Computed values

amorphous mixed oxide of indium, gallium and zinc in the atomic proportions 1:4:1, O atom (bonded to 3 Ga; 3.13 Å from the defect) at interstitial H (charge -1; as a hydroxyl; nearest metals Zn at 2.7 Å, In at 2.7 Å, In at 3.1 Å, Zn at 3.2 Å and Ga at 3.3 Å) / r²SCAN (remark: not checked against measurements; a learned potential made the glass; metals trap two of the electrons, and in HSE06 such forms are almost never as stable as charge +1; without the cell's charged background, about 0.2 eV higher per unit of positive charge; with the core hole its sign may differ) / initial-state O 1s binding-energy shift (relative to its element's mean in the defect-free film): 0.60 eV / initial-state O 1s binding-energy shift (relative to the same atom without the defect): 0.02 eV
indium gallium oxide (amorphous, 1 In per 5 Ga), O atom (bonded to 2 In and 2 Ga; 2.66 Å from the defect) at an O vacancy holding one H (charge +1; as H on metal; the missing O was bonded to 1 In and 2 Ga; nearest metals Ga at 2.0 Å, In at 2.1 Å, Ga at 3.0 Å, Ga at 3.1 Å and Ga at 3.6 Å) / r²SCAN (remark: not checked against measurements; a learned potential made the glass; without the cell's charged background, about 0.2 eV higher per unit of positive charge; with the core hole its sign may differ) / initial-state O 1s binding-energy shift (relative to its element's mean in the defect-free film): 0.44 eV / initial-state O 1s binding-energy shift (relative to the same atom without the defect): -0.05 eV
indium gallium oxide (amorphous, 1 In per 2 Ga), O atom (bonded to 2 In and 2 Ga; 3.56 Å from the defect) at an O vacancy (charge +2; the missing O was bonded to 1 In and 2 Ga; nearest metals Ga at 2.1 Å, In at 2.1 Å, Ga at 2.2 Å, Ga at 2.6 Å and Ga at 3.4 Å) / r²SCAN (remark: not checked against measurements; a learned potential made the glass; without the cell's charged background, about 0.2 eV higher per unit of positive charge; with the core hole its sign may differ) / initial-state O 1s binding-energy shift (relative to its element's mean in the defect-free film): 0.43 eV / initial-state O 1s binding-energy shift (relative to the same atom without the defect): 0.21 eV
InGaZnO$_4$ in a low-density amorphous state at 4.75 g/cm³, O atom (neighbours Ga at 1.82 Å (which has 4 O), Ga at 1.85 Å (4 O), In at 2.15 Å (5 O); 3.75 Å from the defect) at an O vacancy (charge +2; the missing O was bonded to 1 In, 1 Ga and 2 Zn; nearest metals Zn at 1.9 Å, Ga at 2.2 Å, In at 2.6 Å, Zn at 2.7 Å and Zn at 3.0 Å) / r²SCAN (remark: not checked against measurements; a learned potential made the glass; includes a lasting rearrangement of the glass; without the cell's charged background, about 0.2 eV higher per unit of positive charge; with the core hole its sign may differ) / initial-state O 1s binding-energy shift (relative to its element's mean in the defect-free film): 0.05 eV / initial-state O 1s binding-energy shift (relative to the same atom without the defect): -0.73 eV
gallium zinc oxide (amorphous, 5 Ga per 1 Zn), O atom (bonded to 3 Ga; 2.61 Å from the defect) at an O vacancy holding one H (charge -1; as H on metal; the missing O was bonded to 3 Ga; nearest metals Ga at 1.9 Å, Ga at 2.0 Å, Ga at 2.5 Å, Ga at 2.9 Å and Zn at 3.0 Å) / r²SCAN (remark: not checked against measurements; a learned potential made the glass; metals trap two of the electrons; includes a lasting rearrangement of the glass; without the cell's charged background, about 0.2 eV higher per unit of positive charge; with the core hole its sign may differ) / initial-state O 1s binding-energy shift (relative to its element's mean in the defect-free film): -0.85 eV / initial-state O 1s binding-energy shift (relative to the same atom without the defect): -0.35 eV
amorphous In-Ga oxide (In:Ga = 1:1), O atom (bonded to 2 In and 1 Ga; 2.73 Å from the defect) at two interstitial H from a split H2 (charge 0; as one H on metal and a hydroxyl; the metals nearest to either H are In at 1.8 Å, Ga at 2.3 Å, In at 2.7 Å, In at 2.7 Å and In at 2.8 Å) / r²SCAN (remark: not checked against measurements; a learned potential made the glass; with the core hole its sign may differ) / initial-state O 1s binding-energy shift (relative to its element's mean in the defect-free film): -0.13 eV / initial-state O 1s binding-energy shift (relative to the same atom without the defect): 0.03 eV
amorphous Ga-Zn oxide (Ga:Zn = 2:1), O atom (bonded to 2 Ga and 1 Zn; 3.92 Å from the defect) at interstitial H (charge -1; as a hydroxyl; nearest metals Ga at 2.4 Å, Ga at 2.4 Å, Ga at 2.7 Å, Zn at 2.8 Å and Ga at 3.1 Å) / r²SCAN (remark: not checked against measurements; a learned potential made the glass; metals trap two of the electrons; includes a lasting rearrangement of the glass; without the cell's charged background, about 0.2 eV higher per unit of positive charge; with the core hole its sign may differ) / initial-state O 1s binding-energy shift (relative to its element's mean in the defect-free film): 0.05 eV / initial-state O 1s binding-energy shift (relative to the same atom without the defect): 0.03 eV
indium zinc oxide (amorphous, 2 In per 1 Zn), O atom (bonded to 4 In; 3.62 Å from the defect) at an O vacancy holding one H (charge +1; as H on metal; the missing O was bonded to 2 In and 1 Zn; nearest metals Zn at 1.8 Å, In at 2.1 Å, In at 2.6 Å, In at 3.7 Å and Zn at 3.8 Å) / r²SCAN (remark: not checked against measurements; a learned potential made the glass; includes a lasting rearrangement of the glass; without the cell's charged background, about 0.2 eV higher per unit of positive charge; with the core hole its sign may differ) / initial-state O 1s binding-energy shift (relative to its element's mean in the defect-free film): 0.33 eV / initial-state O 1s binding-energy shift (relative to the same atom without the defect): 0.21 eV
gallium zinc oxide (amorphous, 1 Ga per 5 Zn), O atom (bonded to 1 Ga and 3 Zn; 2.99 Å from the defect) at an O vacancy (charge +2; the missing O was bonded to 1 Ga and 3 Zn; nearest metals Zn at 2.2 Å, Zn at 2.4 Å, Zn at 2.8 Å, Ga at 2.9 Å and Ga at 3.1 Å) / r²SCAN (remark: not checked against measurements; a learned potential made the glass; includes a lasting rearrangement of the glass; without the cell's charged background, about 0.2 eV higher per unit of positive charge; with the core hole its sign may differ) / initial-state O 1s binding-energy shift (relative to its element's mean in the defect-free film): 0.15 eV / initial-state O 1s binding-energy shift (relative to the same atom without the defect): 0.10 eV
amorphous mixed oxide of indium, gallium and zinc in the atomic proportions 3:1:1, O atom (bonded to 2 In, 1 Ga and 1 Zn; 2.71 Å from the defect) at interstitial H (charge -1; as a hydroxyl; nearest metals Zn at 2.3 Å, In at 2.4 Å, In at 2.5 Å, In at 3.0 Å and In at 3.2 Å) / r²SCAN (remark: not checked against measurements; a learned potential made the glass; it may ionize in a larger cell; metals trap two of the electrons, and in HSE06 such forms are almost never as stable as charge +1; without the cell's charged background, about 0.2 eV higher per unit of positive charge; with the core hole its sign may differ) / initial-state O 1s binding-energy shift (relative to its element's mean in the defect-free film): 0.21 eV / initial-state O 1s binding-energy shift (relative to the same atom without the defect): -0.08 eV
indium gallium oxide (amorphous, 2 In per 1 Ga), O atom (neighbours Ga at 1.85 Å (which has 4 O), In at 2.24 Å (5 O), In at 2.34 Å (5 O), In at 2.54 Å (6 O); 2.3 Å from the defect) at an O vacancy holding one H (charge +1; as H on metal; the missing O was bonded to 2 In and 2 Ga; nearest metals Ga at 1.8 Å, In at 2.2 Å, Ga at 2.3 Å, In at 2.4 Å and Ga at 3.4 Å) / r²SCAN (remark: not checked against measurements; a learned potential made the glass; the structure isn't a minimum in HSE06; without the cell's charged background, about 0.2 eV higher per unit of positive charge; with the core hole its sign may differ) / initial-state O 1s binding-energy shift (relative to its element's mean in the defect-free film): 0.47 eV / initial-state O 1s binding-energy shift (relative to the same atom without the defect): 0.81 eV
amorphous In-Ga-Zn oxide (In:Ga:Zn = 2:3:1), O atom (bonded to 1 In and 2 Ga; 2.80 Å from the defect) at an O vacancy holding one H (charge +1; as H on metal; the missing O was bonded to 1 In and 2 Ga; nearest metals Ga at 1.8 Å, In at 2.2 Å, Ga at 2.5 Å, Ga at 3.4 Å and Ga at 3.8 Å) / r²SCAN (remark: not checked against measurements; a learned potential made the glass; without the cell's charged background, about 0.2 eV higher per unit of positive charge; with the core hole its sign may differ) / initial-state O 1s binding-energy shift (relative to its element's mean in the defect-free film): -0.65 eV / initial-state O 1s binding-energy shift (relative to the same atom without the defect): 0.14 eV
amorphous mixed oxide of indium, gallium and zinc in the atomic proportions 2:1:3, O atom (bonded to 3 In and 1 Zn; 2.86 Å from the defect) at an O vacancy (charge +2; the missing O was bonded to 3 In and 1 Ga; nearest metals In at 2.2 Å, In at 2.3 Å, In at 2.5 Å, Ga at 2.6 Å and Ga at 3.1 Å) / r²SCAN (remark: not checked against measurements; a learned potential made the glass; without the cell's charged background, about 0.2 eV higher per unit of positive charge; with the core hole its sign may differ) / initial-state O 1s binding-energy shift (relative to its element's mean in the defect-free film): 0.20 eV / initial-state O 1s binding-energy shift (relative to the same atom without the defect): 0.14 eV
indium zinc oxide (amorphous, 1 In per 2 Zn), O atom (bonded to 1 In and 3 Zn; 2.54 Å from the defect) at an O vacancy with one H 2.6 Å away (charge -1; as H on metal; the missing O was bonded to 2 In and 1 Zn; the metals nearest to the vacant site are Zn at 1.7 Å, In at 1.7 Å, In at 1.9 Å, In at 3.2 Å and Zn at 3.7 Å) / r²SCAN (remark: not checked against measurements; a learned potential made the glass; metals trap two of the electrons, and in HSE06 such forms are almost never as stable as charge +1; without the cell's charged background, about 0.2 eV higher per unit of positive charge; with the core hole its sign may differ) / initial-state O 1s binding-energy shift (relative to its element's mean in the defect-free film): 0.06 eV / initial-state O 1s binding-energy shift (relative to the same atom without the defect): 0.12 eV
amorphous In-Zn oxide (In:Zn = 1:1), O atom (bonded to 2 In and 2 Zn; 3.56 Å from the defect) (the higher in shift of 2 such) at an O vacancy (charge +2; the missing O was bonded to 1 In and 2 Zn; nearest metals Zn at 2.0 Å, Zn at 2.1 Å, In at 2.2 Å, Zn at 3.4 Å and Zn at 3.6 Å) / r²SCAN (remark: not checked against measurements; a learned potential made the glass; without the cell's charged background, about 0.2 eV higher per unit of positive charge; with the core hole its sign may differ) / initial-state O 1s binding-energy shift (relative to its element's mean in the defect-free film): 0.31 eV / initial-state O 1s binding-energy shift (relative to the same atom without the defect): -0.09 eV
amorphous In-Ga-Zn oxide (In:Ga:Zn = 3:2:1), O atom (neighbours Ga at 1.85 Å (which has 4 O), Zn at 1.94 Å (4 O), In at 2.24 Å (5 O); 2.51 Å from the defect) at an O vacancy with one H 2.8 Å away (charge -1; as H on metal; the missing O was bonded to 4 In; the metals nearest to the vacant site are In at 1.7 Å, In at 2.0 Å, In at 2.2 Å, In at 2.4 Å and Ga at 3.4 Å) / r²SCAN (remark: not checked against measurements; a learned potential made the glass; it may ionize in a larger cell; metals trap two of the electrons, and in HSE06 such forms are almost never as stable as charge +1; without the cell's charged background, about 0.2 eV higher per unit of positive charge; with the core hole its sign may differ) / initial-state O 1s binding-energy shift (relative to its element's mean in the defect-free film): -0.35 eV / initial-state O 1s binding-energy shift (relative to the same atom without the defect): -0.71 eV